Task: estimate the r2SCAN result for a Zn atom (bonded to 4 O; 3.95 Å from the defect) at interstitial H (charge -1; as a hydroxyl; nearest metals Ga at 2.4 Å, Zn at 2.5 Å, Zn at 2.5 Å, Zn at 2.6 Å and Zn at 3.0 Å) in amorphous Ga-Zn mixed oxide with a molar Ga-to-Zn ratio of 1:5 (remark: not checked against measurements; a learned potential made the glass; it may ionize in a larger cell; metals trap two of the electrons, and in HSE06 such forms are almost never as stable as charge +1; includes a lasting rearrangement of the glass; without the cell's charged background, about 0.2 eV higher per unit of positive charge; with the core hole its sign may differ).
Answer: initial-state Zn 1s binding-energy shift (relative to its element's mean in the defect-free film) -0.81 eV and initial-state Zn 1s binding-energy shift (relative to the same atom without the defect) 0.03 eV

Task: estimate the r2SCAN result for a Zn atom (with a share of the trapped electrons; neighbours O at 1.94, 2.04 and 2.42 Å; nearest metal Ga at 2.49 Å; 1.68 Å from the defect) at an O vacancy (charge 0; the missing O was bonded to 1 Ga and 2 Zn; nearest metals Zn at 1.7 Å, Ga at 1.9 Å, Zn at 2.5 Å, Zn at 3.3 Å and Ga at 3.8 Å) in a-InGaZnO4 at a low density of 5.53 g/cm³ (remark: not checked against measurements; a learned potential made the glass; it may ionize in a larger cell; with the core hole its sign may differ).
Answer: initial-state Zn 1s binding-energy shift (relative to its element's mean in the defect-free film) 0.36 eV and initial-state Zn 1s binding-energy shift (relative to the same atom without the defect) 0.28 eV